{"compound": "L12 TaRh₃", "system": "+1.2% uniaxial deformation along [001]", "method": "HISS+SOC", "calculated band gap E_g [eV]": 0.0}
{"compound": "orthorhombic Ba₅CaSi₂O₂", "space_group": "No. 44", "method": "PET-OMAD-S (machine-learned potential)", "volume per atom [Å3/atom]": 28}
{"compound": "Hf2NbAlC4", "space_group": "Pmmm", "system": "on the lattice of Hf2ZrAlC4", "method": "r²SCAN+SOC", "near-Fermi-level density of states (DOS, window half-width ≈ 0.2 eV) [states/eV per atom]": 0.128}
{"compound": "trigonal In₅GaAs₃Sb₃", "space_group": "No. 156", "method": "PBEsol", "E_f [eV per atom]": -0.1}
{"compound": "rhombohedral Na₂PbGeCl₆", "space_group": "No. 146", "method": "EV93", "electron effective mass m* [m₀]": 1.05}
{"compound": "rhombohedral InGa₃AlSb₅", "space_group": "No. 160", "system": "+1% (0001) biaxial strain", "method": "r²SCAN", "strain energy [meV atom⁻¹]": 2.097, "average in-plane stress (tensile positive) [GPa]": 1.087}
{"compound": "monoclinic Pt₄Al₃Ge", "space_group": "No. 6", "method": "r²SCAN", "near-Fermi-level density of states (DOS, window half-width ≈ 0.4 eV) [states/eV per atom]": 0.314, "max. Γ phonon freq. (computed cell) [1/cm]": 355.1}
{"compound": "WMoIrCo", "space_group": "Pmmm", "method": "r²SCAN", "cell length a [angstrom]": 3.797, "b lattice parameter [angstrom]": 3.805, "c lattice constant [angstrom]": 3.836, "mass density [g cm⁻³]": 15.91, "average distance from each atom to its closest neighbor [angstrom]": 2.688, "shortest Co–neighbor distance in the first coordination shell [angstrom]": 2.688}